formula & space group & functional & net magnetization [T] & spin polarization ratio at the Fermi level [%] \\
\hline
Sr2ZnRuO6 & P21/c & r²SCAN & 0.19 & 100 \\